{"compound": "Sn(100) deposited on SrHfO₃(001) (orthorhombic perovskite structure)", "method": "r2SCAN+rVV10", "interfacial distance [angstrom]": 2.09}
{"compound": "Co(0001) deposited on CaCO₃(101̄4) (calcite structure)", "method": "r2SCAN+rVV10", "interfacial distance [angstrom]": 2.35}
{"compound": "Sr(111) deposited on AlN(112̄0) (wurtzite structure)", "method": "r2SCAN+rVV10", "interfacial distance [angstrom]": 2.27}
{"compound": "Cu3Au(111) on TiO2(001) (anatase structure)", "method": "r2SCAN+rVV10", "interfacial distance [angstrom]": 1.28}
{"compound": "CuPd(110) deposited on VC(110) (rock salt structure)", "method": "r2SCAN+rVV10", "interfacial distance [angstrom]": 1.83}
{"compound": "Ta(110) deposited on LaAlO₃(101̄0) (rhombohedral perovskite structure)", "method": "r2SCAN+rVV10", "remark": "the interface didn't stay intact", "interfacial distance [angstrom]": 1.26}
{"compound": "CuZn(110) deposited on ZrSiO₄(101) (zircon structure)", "method": "r2SCAN+rVV10", "interfacial distance [angstrom]": 2.49}
{"compound": "Mo(110) deposited on PdCoO₂(011̄2) (delafossite structure)", "method": "r2SCAN+rVV10", "interfacial distance [angstrom]": 1.68}